DFT results

Calculations on olivine-type NaErGeO4 with r2SCAN (remark: without LO-TO splitting) yield a highest Γ-point phonon frequency of 846 cm⁻¹.